DFT results

1. RbLiNpSe₃ (space group Cmcm): DFT-HSE06 calculated band-gap energy 1.98 eV
2. In₂CrTiF₈ (space group P1̄): DFT-HSE06 calculated band-gap energy 2.51 eV
3. CsSnS₃ (space group P1̄): DFT-HSE06 calculated band-gap energy 2.72 eV; vs observed: band gap = 2.44 eV (triclinic)
4. Ba₅Rh₃N₃ (space group P6̄2m): DFT-HSE06 calculated band-gap energy 0.00 eV
5. La₄Ti₃O₈S₄ (space group C2): DFT-HSE06 calculated band-gap energy 2.30 eV
6. GdYO₂S (space group P3m1): DFT-r2SCAN calculated band-gap energy 3.35 eV
7. Cs₂Cd₃F₈ (space group C2/m): DFT-HSE06 calculated band-gap energy 5.81 eV
8. MgAu₂ (space group Cmcm): DFT-r2SCAN calculated band-gap energy 0.00 eV